Computed values

Crystal; Space group; Method; Incompressibility [GPa]
BaLuCuSe₃; Cmcm; PET-MAD-S 1.6 (machine-learned potential); 52